Computed values

hydrolytic cleavage of the silicon–carbon bond of the low-k organosilicate model compound Si(CH3)2(OH)-CH3 by H3O⁺ in aqueous acid, 3 additional explicit waters, etchant concentration 1 mol/L, direct mechanism with no adduct formation, alternative to the lowest-energy path located; PBE0-D3(BJ)/SMD//B3LYP-D4 (remark: this method missed its lab check; probably too high, as the hydronium must stay beside the bond); largest free energy barrier at 25 °C measured from the reactants or any preceding minimum: 155.6 kJ mol⁻¹
the aqueous oxidation of the Si-H bond of SiH2F-H by H2O2, 3 further explicit waters, etchant at 1 mol/L, multistep oxidation; PBE0-D3(BJ)/SMD//B3LYP-D4 (remark: this method missed its lab check); largest free energy barrier at 25 °C measured from the reactants or any preceding minimum: 86.4 kJ mol⁻¹; log10 of the Eyring rate constant per bond (s⁻¹) at 25 °C and 1 M etchant: -2.3